Computed values

SiH4 adsorbed on Si-terminated tetragonal MoSi2(112) precovered with 4.0 PF3 per nm², 1.24 nm² cell
functional: rev-vdW-DF2
remark: the surface itself rearranges; the layer rearranges into a lower form than its reference; an adsorbed state may be short-lived; the layer has a lower arrangement that the search missed; the search may have missed a lower arrangement of the layer
longest Si-H bond length in the adsorbate: 1.53 Å

adsorbed SiH<sub>4</sub> on the Si-terminated (110) surface of Mo<sub>3</sub>Si at a preadsorbed Si coverage of 17.7 atoms nm⁻², A = 1.35 nm²
functional: rev-vdW-DF2
remark: the search may have missed a lower arrangement of the layer
longest Si-H bond length in the adsorbate: 1.50 Å